compound	case	theory	remark	largest Si-H bond length inside the adsorbate [angstrom]
SiH₃N(CH₃)₂ adsorbed on (100)-oriented, Co/Si-terminated CoSi after prior adsorption of 3.4 N(CH₃)₂ per nm²	1.17 nm² cell	rev-vdW-DF2	the layer rearranges into a higher form than its reference, and a lower one may exist; it may split as it lands	1.80
SiH₄ on the Si-terminated TiSi₂(111) slab (Strukturbericht C54, initial F adatom density 15.4 per nm²)	1.36 nm² cell	rev-vdW-DF2	the surface itself rearranges; the layer rearranges into a lower form than its reference; the layer has a lower arrangement that the search missed; may include a further rebuilding of the surface	1.50